Task: estimate the r²SCAN result for Li2SmGdF8 in I-4.
Answer: net magnetic moment excluding Sm 4f moments 7 μB per formula unit and μ_0M excluding Sm 4f moments 0.54 T